First-principles data

We ran r²SCAN on the (0001) face of Hf<sub>3</sub>Rh<sub>2</sub>C<sub>2</sub> (space group No. 164) and found that its electron work function is 4.5 eV.
We ran r²SCAN on the (111) face of Ca<sub>3</sub>Hg (space group No. 62) and found that its electron work function is 2.8 eV.